DFT results

At the r2SCAN+D4 level, SiHClF6 (P1) shows an energy above the lowest-energy combination of other phases of 56 meV atom⁻¹.
According to DFT-r2SCAN, WGa4 (Im-3m) has an energy above the lowest-energy combination of other phases of -91 meV atom⁻¹ and a N(E_F) of 0.04 per eV per atom.
According to DFT-r2SCAN, AuCrSeS (R3m) has an energy above the lowest-energy combination of other phases of 8 meV atom⁻¹.
At the DFT-r2SCAN level, NpTc3C (Pm-3m) shows an energy above the lowest-energy combination of other phases of 51 meV atom⁻¹ and a N(E_F) of 0.60 per eV per atom.
At the DFT-r2SCAN level, LiPd2In (I4/mmm) shows an energy above the lowest-energy combination of other phases of -60 meV atom⁻¹ and a N(E_F) of 0.23 per eV per atom.
At the DFT-r2SCAN level, NbPdSi (Pnma) shows an energy above the lowest-energy combination of other phases of -19 meV atom⁻¹ and a N(E_F) of 0.55 per eV per atom.
According to r2SCAN+rVV10, BaBe2Cl6 (C2) has an energy above the lowest-energy combination of other phases of 30 meV atom⁻¹.
At the DFT-r2SCAN level, CaTa2H6 (I4/mmm) shows an energy above the lowest-energy combination of other phases of 22 meV atom⁻¹ and a N(E_F) of 0.18 per eV per atom.
At the r2SCAN+rVV10 level, NaBa4Nb3S12 (P1) shows an energy above the lowest-energy combination of other phases of 36 meV atom⁻¹.
At the r2SCAN+rVV10 level, Sn5SiO4(PO4)2 (Iba2) shows an energy above the lowest-energy combination of other phases of 36 meV atom⁻¹.
According to DFT-r2SCAN, NaTaO2F2 (Pnc2) has an energy above the lowest-energy combination of other phases of 46 meV atom⁻¹.
At the DFT-r2SCAN level, NaMg4AlP4 (C2/m) shows an energy above the lowest-energy combination of other phases of 47 meV atom⁻¹.